Calculated properties

We ran PET-MAD-S 1.6 (machine-learned potential) on strontium aluminum tantalate (Sr2AlTaO6) (P4/mmm, #123) (under biaxial strain of -1% in the (001) plane) and found that its mean atomic volume is 12 Å³/atom.
We ran GGA-PBE on Zr2CN (P4/mmm) (-1.5% biaxial strain in the (100) plane) and found that its mean atomic volume is 12 Å³/atom.
We ran GGA-PBEsol on MnIrCoNi5 (Pmmm, #47) and found that its mean atomic volume is 11 Å³/atom.
We ran GGA-PBE on Na3CaLuSe4 (P-43m, #215) and found that its mean atomic volume is 31 Å³/atom.